Calculated properties

crystal  space group  system  functional  result  experiment
Cr2O3(AsO4)  P-1  -  r²SCAN+U  largest site-resolved magnetic moment 2.33 μB; μ0M 0.00 T; energy by which FM order is favored over the best competing order -5.2 meV per magnetic atom  -
Al2Au3PtSc3  Amm2, #38  no spin  DFT (r2SCAN)  shear elastic modulus 38 GPa; Young's modulus (Y) 102 GPa  -
AsMnY  P4/nmm, #129  -  DFT (r2SCAN)  volumetric mass density 6.20 g/cm³; cohesive energy 4.35 eV atom⁻¹; DOS at the Fermi level 0.536 per eV per atom  -
Be15Li2Rh2  R-3m, #166  -  DFT-PBE  shear elastic modulus 71 GPa; Young's modulus (Y) 171 GPa  -
I3InMn  P-6c2, #188  -  r²SCAN+U+rVV10  E_form -0.6 eV atom⁻¹  -
MgS2Zn  I-42d, #122  -  DFT (r2SCAN)  volumetric mass density 3.03 g/cm³; energy relative to competing phases 26 meV atom⁻¹; cohesive energy 3.58 eV atom⁻¹  -
CaCoSi  P4/nmm, #129  no spin  DFT (r2SCAN)  volumetric mass density 3.68 g/cm³; cohesive energy 4.30 eV atom⁻¹; DOS at the Fermi level 0.46 per eV per atom  -
CdCsScSe3  Cmcm, #63  -  r²SCAN+rVV10  E_form -1.5 eV atom⁻¹  -
BLi2O2  C2/m, #12  -  hybrid DFT (HSE06)  cell volume per atom 10 Å^3/atom  -
B2O5Zn2  C2, #5  no spin  DFT (r2SCAN)  cell volume per atom 13 Å^3/atom  -
Pt3RhTe6  R3m, #160  -  r²SCAN+rVV10  cell volume per atom 24 Å^3/atom  -
B3Rh3Ta4  Pm-3m, #221  -  DFT (r2SCAN)  cell volume per atom 14 Å^3/atom  -
F6HfHg  R-3, #148  -  hybrid DFT (HSE06)  calculated minimum direct band gap 6.13 eV  -
LiNaO6Os2  P-62c, #190  -  DFT (r2SCAN)  largest site-resolved magnetic moment 0.85 μB; μ0M 0.00 T; energy by which FM order is favored over the best competing order -115.8 meV per magnetic atom  -
B2CaCo2Fe  Cmmm, #65  -  DFT (r2SCAN)  cell volume per atom 11 Å^3/atom  -
Hf2MgN4U  I4/mmm, #139  -  DFT (r2SCAN)  calculated E_gap 0.0 eV  -
MnTaO4  P2/c  -  r²SCAN+U  cell volume per atom 11 Å^3/atom  -
Bi4CoCuO8  P-4, #81  -  r²SCAN+U  net magnetization 0.0 μB/atom  -
LuBi2O4Br  P4/mmm  -  vdW-DF-cx  E_form -2.1 eV atom⁻¹  -
Co3TeSe2  Pmmn  -  DFT (r2SCAN)  E_form -0.2 eV atom⁻¹  -
RbKTc2Cl6  Fm-3m  -  DFT (r2SCAN)  volumetric mass density 3.01 g/cm³; cohesive energy 3.37 eV atom⁻¹  -
epsilon-indium sulphide  -  -  DFT (r2SCAN)  E_form -0.7 eV atom⁻¹  In2S3 (I41/amd): formation enthalpy -355.8 kJ/mol (298 K)
AsMnO6Pb2  P21/m, #11  -  r²SCAN+rVV10  volumetric mass density 7.29 g/cm³; energy relative to competing phases 31 meV atom⁻¹; cohesive energy 4.59 eV atom⁻¹  -
molybdenum trichloride oxide  P42nm, #102  -  DFT-PBE  E_form -1.2 eV atom⁻¹  MoOCl3 (phase not stated): formation enthalpy -623.08 kJ/mol
F6NiZr  R-3, #148  -  r²SCAN+rVV10  volumetric mass density 4.17 g/cm³; energy relative to competing phases 39 meV atom⁻¹; cohesive energy 5.40 eV atom⁻¹  -
V3Cr2C2H4  I4/mmm, #139  no spin  DFT-PBE  bulk modulus 227 GPa  -
AsNi3P2Sc3  P-62m, #189  -  DFT-PBE  E_form -1.1 eV atom⁻¹  -
CrPt2Rh  P3121, #152  -  DFT (r2SCAN)  volumetric mass density 15.77 g/cm³; cohesive energy 5.36 eV atom⁻¹; DOS at the Fermi level 1.06 per eV per atom  -
Al2HfTi3  P-6m2, #187  -  PBEsol with the coupling to phonons  electronic specific heat coefficient γ 20.32 mJ/(mol K²)  -
beta-silylpotassium  -  -  DFT-PBE  calculated E_gap 2.2 eV  -
AsGeTe4Zr4  P2/m, #10  -  DFT-PBE  net magnetization 0.0 μB/atom  -
Cu2O3Sr  Cmmm, #65  -  DFT (r2SCAN)  cell volume per atom 13 Å^3/atom  -